First-principles data

Formula; System; Method; Remark; Atoms-in-molecules (AIM) charge on Hf in the ground state [e]; Atoms-in-molecules (AIM) charge on Hf with the core vacancy present and its charge counted [e]
hydroxylated monoclinic HfO2(-111), with 2.3 terminal OH and 2.3 bridging OH per nm²; "surface Hf atom (bonded to 7 O; 1.9 Å below the adsorbate-free surface's top heavy atom) beside reacted ClF3 (split into ClF2 (on Hf) and F (on Hf)), coverage 0.76 per nm²"; r2SCAN on r2SCAN+rVV10 geometries; other products may be lower; 2.64; 2.79